DFT results

| Compound | Symmetry | Case | Theory | Remark | Result |
|---|---|---|---|---|---|
| Nb<sub>5</sub>Ru<sub>3</sub> | P4/mmm, tetragonal | - | WC | - | density of states within about 0.2 eV of the Fermi level 1.196 states/eV per atom |
| LaSc<sub>2</sub>Al<sub>2</sub> | P4/mbm, tetragonal | (100) surface, 12.8 Å thick film | HISS+SOC | - | density of states within about 0.2 eV of the Fermi level 0.638 states/eV per atom |
| Ge<sub>4</sub>C | - | (11-20)-cut slab, film thickness ~7 Å, {110}-oriented with respect to the parent cubic axes, Sn in place of the outermost Ge | GAM | doubtful | density of states within about 0.2 eV of the Fermi level 0.340 states/eV per atom |
| Mn<sub>3</sub>Ga<sub>4</sub> | R-3m, rhombohedral | - | DFT-HSE06 | - | density of states within about 0.2 eV of the Fermi level 0.448 states/eV per atom; spin polarisation near the Fermi level -41.86 %; largest spin moment on one atom 3.670 μB |
| FePt<sub>2</sub>Ni<sub>2</sub> | R3m, rhombohedral | (11-20) surface, 5.3 Å thick film | DFT-PBEsol | - | density of states within about 0.2 eV of the Fermi level 1.422 states/eV per atom; spin polarisation near the Fermi level -69.71 %; largest spin moment on one atom 3.028 μB |
| In<sub>2</sub>AlSb<sub>3</sub> | Pmmn, orthorhombic | (100) surface, 12.5 Å thick film | DFT-r2SCAN | - | density of states within about 0.2 eV of the Fermi level 0.377 states/eV per atom |
| WTi<sub>3</sub>O<sub>8</sub> | Immm, orthorhombic | (001) surface, 10.0 Å thick film | DFT-r2SCAN | - | density of states within about 0.2 eV of the Fermi level 0.277 states/eV per atom; spin polarisation near the Fermi level 69.35 %; largest spin moment on one atom 0.878 μB |
| palladium monoselenide | R3m, rhombohedral | (11-20) surface, 10.6 Å thick film | DFT-r2SCAN | - | density of states within about 0.2 eV of the Fermi level 0.453 states/eV per atom |
| platinum monoboride | I4/mmm, tetragonal | - | TM | - | density of states within about 0.2 eV of the Fermi level 0.095 states/eV per atom |
| L12 Pt<sub>3</sub>Sn | Pm-3m, cubic | (311) surface, 3.6 Å thick film | vdW-DF2 | - | density of states within about 0.2 eV of the Fermi level 0.887 states/eV per atom |
| Ca<sub>2</sub>Pt<sub>2</sub>In | C2/c, monoclinic | (100) surface, 9.7 Å thick film | DFT-HSE06 | - | density of states within about 0.2 eV of the Fermi level 0.420 states/eV per atom |
| NbW2Mo4 | I4mm | (100) surface, 4.7 Å film | DFT-PBEsol | - | density of states within about 0.2 eV of the Fermi level 1.432 states/eV per atom |
| IrIn<sub>2</sub> | Fm-3m, cubic | (110) surface, 8.9 Å thick film | DFT-HSE06 | doubtful | density of states within about 0.2 eV of the Fermi level 0.389 states/eV per atom |
| Ag<sub>5</sub>Al<sub>3</sub> | C2/m, monoclinic | (100) surface, 13.9 Å thick film | r2SCAN+SOC | - | density of states within about 0.2 eV of the Fermi level 0.265 states/eV per atom |
| TaNbMoP<sub>3</sub> | Amm2, orthorhombic | (010) surface, 6.5 Å thick film | DFT-r2SCAN | doubtful: the cells may differ in a second way, such as a distortion that only some of them made, so their differences needn't come from the stated change | density of states within about 0.2 eV of the Fermi level 0.566 states/eV per atom |
| CoAuAgSn<sub>2</sub> | P3m1, trigonal | - | DFT-HSE06 | - | density of states within about 0.2 eV of the Fermi level 0.339 states/eV per atom; spin polarisation near the Fermi level -17.72 %; largest spin moment on one atom 1.434 μB |